Computed values

face-centered cubic Mg was studied in DFT-PBE, where its bulk modulus equals 36 GPa. Experiment gives Mg (phase not stated) a bulk modulus of 36.4 GPa (140 K).
LuS (F-43m) was studied in DFT-PBE, where its bulk modulus equals 67 GPa.
Within CHGNet 0.3.0 (machine-learned potential), AuIn2 (Fm-3m) is found to have a bulk modulus of 41 GPa.
rhombohedral Hf2WMo2C5 (R-3m, #166) was studied in PET-OMat-S (machine-learned potential), where its bulk modulus equals 289 GPa.